compound & symmetry & theory & highest Γ-point phonon frequency of the simulation cell [1/cm] \\
\hline
tungsten triselenide & Pbcm & r²SCAN & 349.7 \\
GaAt$_{3}$ & C2/m & r²SCAN+D3(BJ) & 171.9 \\